{"formula": "aqueous conversion of [Cd(H3SiO4)(OH)(H2O)4] (distorted octahedral, singlet, ligand bound by 1 O, protonated at O ×3) to [Cd(H3SiO4)(OH)(H2O)2] (tetrahedral, singlet, ligand bound by 1 O, protonated at O ×3)", "case": "balanced by liquid water; ligand, in any protonation state: silicate", "xc": "ωB97M-V/SMD//B3LYP-D4 with no outer waters", "remark": "not checked against measurements", "standard free energy change ΔG° at 25 °C [kJ mol⁻¹]": -5.2}